At the DFT-r2SCAN level, YAu$_2$Zn$_4$ (Cmmm, no. 65) shows an average volume per atom of 17.8 Å3/atom.
According to r²SCAN+rVV10, Cs$_3$CeNd$_2$S$_6$ (C2/m, no. 12) has an average volume per atom of 31.1 Å3/atom.
At the DFT-r2SCAN level, Mg$_2$ZrTaN$_4$ (P2/m, no. 10) shows an average volume per atom of 10.9 Å3/atom.
According to r²SCAN+rVV10, FrLiMgTe$_2$ (I$\bar{4}$m2, no. 119) has an average volume per atom of 33.9 Å3/atom.
At the DFT-r2SCAN level, Gd$_3$Cu$_3$Sb$_4$ (I$\bar{4}$3d, no. 220) shows an average volume per atom of 22.2 Å3/atom.
According to r²SCAN+rVV10, C$_7$H$_{12}$N$_{12}$O$_4$S (P$\bar{1}$, no. 2) has an average volume per atom of 9.7 Å3/atom.
At the DFT-r2SCAN level, Pd3SbTe (Pmc21) shows an average volume per atom of 21.4 Å3/atom.
According to r²SCAN+U, NiCr(PO$_4$)$_2$ (P2$_1$/m, no. 11) has an average volume per atom of 11.0 Å3/atom.
According to r²SCAN+rVV10, SrSb3 (C2/m) has an average volume per atom of 32.2 Å3/atom.
At the DFT-r2SCAN level, K(H$_2$SO$_4$)(HSO$_4$) (P2$_1$/c, no. 14) shows an average volume per atom of 12.5 Å3/atom.
According to DFT-r2SCAN, GdTa3O9 (P-1) has an average volume per atom of 13.4 Å3/atom.
According to DFT-r2SCAN, SrY$_5$In$_6$ (Immm, no. 71) has an average volume per atom of 27.4 Å3/atom.
According to r²SCAN+rVV10, Cs3Ba2USe6 (C2/m) has an average volume per atom of 37.3 Å3/atom.
At the DFT-r2SCAN level, Cs2BaSrF6 (P21/c) shows an average volume per atom of 23.0 Å3/atom.
According to DFT-r2SCAN, Ca$_2$PtIn (Amm2, no. 38) has an average volume per atom of 26.8 Å3/atom.
At the DFT-r2SCAN level, Cs$_2$BeGeO$_4$ (Fddd, no. 70) shows an average volume per atom of 19.3 Å3/atom.